Calculated properties

Calculations on S₈TiTl₃Y₃ (R3̄m) with r2SCAN+rVV10 yield a 3p-projected electron count per S site in the occupied bands of 4.7 and a mean energy of the filled sulfur 3p states measured from the valence band edge of -2.69 eV.